First-principles data

At the RPBE level, a (0001) slab of hcp cadmium metal (No. 194) (15.9 Å thick film) shows a workfunction of 3.64 eV. When Cd (hexagonal close packed, P63/mmc) is measured, the work function is 4.22 eV. According to r2SCAN+rVV10, NbMoW2S3Se5 (No. 6) (remark: doubtful: it includes the strain energy of another functional's geometry) has a mixing energy relative to NbW3S3Se5 and NbMo3S3Se5 in the Pm structure of -1.349 meV/atom. According to AM05, a (110) slab of Nb4Ta2C3 (No. 12) (9.2 Å thick film) has a workfunction of 2.81 eV. According to DFT-r2SCAN, substitutional Pb on the In site (PbIn) in ordered Sc0.6In0.4N (No. 12) (sublattice concentration 1/6) (remark: doubtful: the moment doesn't fit the electron count, so bands are partly filled on this k-mesh) has a total magnetization of the cell of 0.778 μ_B and a maximum site-projected spin moment of 0.113 μ_B. According to DFT-r2SCAN, a (110) slab of zinc-blende cadmium selenide (No. 216) (8.8 Å thick film) has a conduction band minimum below the vacuum level of 4.21 eV. Experimentally, CdSe (hexagonal, P63mc) has an electron affinity of 4.95 eV. At the DFT-PBEsol level, Mo2AsP3 (Cm) shows a theoretical energy gap of 0.00 eV. At the HSE06@PBE level, a (010) slab of ordered Sn0.5Ge0.5S0.5Te0.5 (No. 8) (8.4 Å thick film) shows an IP of 5.03 eV. According to DFT-r2SCAN, neutral antisite Hg on the Mn sublattice (HgMn) in CsCl-type MnHg (No. 221) (32-atom supercell, Mn-rich conditions) (remark: doubtful: it includes the strain energy of another functional's geometry) has an E_form of 0.87 eV. According to DFT-r2SCAN, a (010) slab of PtNiSi2 (No. 31) (16.2 Å thick film) has a DOS(EF) of 0.404 states/eV per atom. According to PET-OMat-S+D3(BJ) (machine-learned potential), neutral antisite Cu on the Sc sublattice (CuSc) in ScCu2AlO4 (No. 10) (32-atom supercell, referenced to the pure elements) has an E_form of 7.32 eV. At the r2SCAN+D3(BJ) level, a two-dimensional crystal of ordered HfS1.5Se0.5 (No. 8) (layer count 1) shows an E_f of -1.73 eV/atom. At the PET-OMat-S (machine-learned potential) level, substitutional Ta on the Ti site (TaTi) (site 1 of 2) in TiSi2C3 (No. 156) (sublattice concentration 1/8) shows a ΔE_sub of 0.39 eV.